When an In atom (bonded to 6 O at 2.10 to 2.42 Å) in amorphous InGaZnO4 of low density (4.75 g/cm³) (defect-free, quenched sample 1) is calculated with LAK on r²SCAN geometries (remark: such values missed their lab check, which had only other elements; a learned potential made the glass), the ¹¹⁵In NQCC (C_Q) is 187 MHz.